| Formula | Space group | Functional | Result |
|---|---|---|---|
| Tl₂NiCl₅ | P4/mmm | r2SCAN+U+rVV10 | net spin moment 0.00 μ_B/atom |
| Mg₂Fe₃Sb | R3̄m | r2SCAN | volume per atom 16.3 A^3/atom |
| Sc₂Pt₉Ga | P4/mmm | r2SCAN | average net Bader charge per Sc atom 1.72 e; average net Bader charge per Pt atom -0.49 e; average net Bader charge per Ga atom 0.97 e |
| LaMgPd₄Al₂ | R3̄m | r2SCAN | PDOS(EF) of lanthanum 5d orbitals per eV per atom of La 0.88; PDOS(EF) of lanthanum 4f orbitals per eV per atom of La 0.079; PDOS(EF) of palladium 4d orbitals per eV per atom of Pd 0.17; PDOS(EF) of aluminum 3p orbitals per eV per atom of Al 0.51 |